Computed values

BeCsP (#194) by r2SCAN -> directional harmonic mean hole mass ⟨1/m_h*⟩⁻¹ 0.420 m_0
Ba3SrGe2Se8 (Pm) by PET-OMat-S (machine-learned potential) -> ΔE_f -1.34 eV/atom
Zn5In (#123) by HSE06 -> ΔE_f 0.08 eV/atom
CdAgCl3 (#12) by PBEsol -> shear modulus (VRH average) 8.16 GPa, aggregate Young's modulus Y (VRH) 22.18 GPa, ν_H 0.360, polycrystalline longitudinal elastic wave velocity v_l 2.869 km/s, isotropic aggregate V_S 1.343 km/s, Debye temperature derived from elastic moduli 156.1 K
Al2ScN3 (#187), -1.5% [1-100] uniaxial strain by HSE06 -> average lateral strain 0.541 %
InGa2Ni3 (#123) by PET-OMat-S (machine-learned potential) -> highest Gamma-point phonon wavenumber of the calculated cell 237.0 cm⁻¹
WFe2Ni (I4/mmm) by PBEsol -> ΔE_f 0.00 eV/atom
ordered Cd0.5Hg0.25Zn0.25Se0.75S0.25 (#25), +2.4% (001) biaxial strain by PBEsol -> lowest ω_opt(Γ) (< 0 if imaginary) 27.71 cm⁻¹
CuRh2Sc (#123) by HSE06 -> C13 153.0 GPa, C33 199.8 GPa, C44 85.00 GPa, ν_H 0.344, polycrystalline longitudinal elastic wave velocity v_l 5.214 km/s, isotropic aggregate V_S 2.539 km/s
MoV4C4 (#87) by r2SCAN+rVV10 -> DOS within ~0.2 eV of E_F 0.472 states/eV per atom
Pd3PtSr2 (#166), +1.6% (10-10) biaxial strain by r2SCAN -> DOS within ~0.2 eV of E_F 0.454 states/eV per atom, energy difference ΔE with respect to the unstrained lattice 4.980 meV/atom, mean biaxial stress (tension positive) 2.391 GPa
IrRh3 (#221) by LDA -> DOS within ~0.2 eV of E_F 1.257 states/eV per atom, Fermi-surface average of v_F 5.130 10⁵ m/s
ordered Hf0.5Zr0.5GeAs (#99) by MACE-MPA-0 (machine-learned potential) -> ΔE_f -0.73 eV/atom
Zn4NiLu (#187) by r2SCAN -> electron-phonon resistivity at 300 K 24.1 μΩ cm
MgTe (#160), -0.5% (0001) biaxial strain by r2SCAN -> lowest ω_opt(Γ) (< 0 if imaginary) 37.03 cm⁻¹, isotropic average of the lattice thermal conductivity tensor at 300 K 13.67 W m⁻¹ K⁻¹, basal-plane (⊥ c) lattice thermal conductivity at T = 300 K 13.61 W m⁻¹ K⁻¹, phonon thermal conductivity along the c-axis at 300 K 13.79 W m⁻¹ K⁻¹, isotopically pure lattice thermal conductivity κ_pure at 300 K, averaged over x, y and z 14.40 W m⁻¹ K⁻¹
NbKO3 (#99), +2% [001] uniaxial strain by r2SCAN+D3(BJ)-ATM -> lowest ω_opt(Γ) (< 0 if imaginary) -59.55 cm⁻¹, average high-frequency dielectric constant 4.938, mean long-wavelength refractive index 2.222, linear birefringence (e-ray index minus o-ray index) -0.245; vs measured: unstrained NbKO3 (Amm2): electronic permittivity = 4.5 (single crystal, at 1060 nm, square of refractive index at 1.06 um), refractive index = 2.3, size of the birefringence = 0.1478 (single crystal)